Calculated properties

Compound; Space group; Functional; Softest optical mode frequency at q = 0 (negative if unstable) [cm^-1]
rhombohedral zinc hexafluorostannate; R3̄; DFT (r2SCAN); 121.4
tetragonal Na₂WOCl₅; I4mm; MACE-MPA-0 (machine-learned potential); -59.85